amorphous oxide of In and Ga in the atomic ratio 1:2, O atom (bonded to 1 In and 2 Ga; 3.55 Å from the defect) at interstitial H (charge -1; as H on metal; nearest metals Ga at 1.5 Å, In at 2.7 Å, Ga at 2.8 Å, Ga at 3.5 Å and Ga at 3.6 Å)
functional: HSE06 on r²SCAN geometries
remark: such values missed their lab check; a learned potential made the glass; usually not the lowest form at this charge; includes a lasting rearrangement of the glass
quadrupole coupling C_Q of ¹⁷O: 5.15 MHz

amorphous InGaZnO4 of low density (5.24 g/cm³), O atom (bonded to 3 Ga and 1 Zn; to 2 Ga and 1 Zn without the defect; 2.71 Å from the defect) at an O vacancy with one H 2.6 Å away (charge -1; as H on metal; the missing O was bonded to 2 In and 2 Zn; the metals nearest to the vacant site are In at 1.6 Å, In at 2.0 Å, Zn at 2.2 Å, Zn at 2.3 Å and Ga at 3.4 Å)
functional: HSE06 on r²SCAN geometries
remark: such values missed their lab check; a learned potential made the glass; metals trap two of the electrons, and in HSE06 such forms are almost never as stable as charge +1
quadrupole coupling C_Q of ¹⁷O: 3.48 MHz